With r2SCAN+D4, we obtain for Ba4BiTe2Br [I4/mmm] a hole conductivity effective mass (directional harmonic mean) of 0.363 m_e.